First-principles data

compound; symmetry; functional; bulk modulus [GPa]
Hf2Co2Ir2InAl; P-4m2; r²SCAN; 190
rhombohedral intermetallic Ca3Rh8In; R3m, No. 160; r²SCAN; 148
Na2PdSe2; Cmc21; r²SCAN; 36
Ba2In5P5; Pnma; r2SCAN+rVV10; 53
monoclinic SrCu2F6 (strontium copper fluoride); C2/m, No. 12; r²SCAN; 61
Sc2Te3; R-3c; r2SCAN+rVV10; 54
triclinic C24H48N2O2; P-1, No. 2; r2SCAN+rVV10; 12
Mn2ZnGe; P4/mmm; r²SCAN; 96
tetragonal intermetallic YCo2Zn4; I4/mmm, No. 139; r²SCAN; 112
CrRuAs; P-62m; r²SCAN; 176
orthorhombic CuZrSnS4 (copper zirconium tin sulfide); Imma, No. 74; r²SCAN; 73
HfCoB4; Pbam; r²SCAN; 271